Calculated properties

Crystal, Symmetry, Functional, Result
SrPd2Al, P63/mmc, OFR2, electronic density of states near the Fermi level (within about 0.4 eV) 0.436 states/eV per atom
ZnPtSr₂, P2₁/m, GGA-PBEsol, volume per atom 27.5 Å3/atom